Computed values

PET-OMat-S (machine-learned potential) run on (001)-oriented Al4Li9 surface in C2/m, 10.3 Å thick film finished: specific surface energy = 0.66 J m-2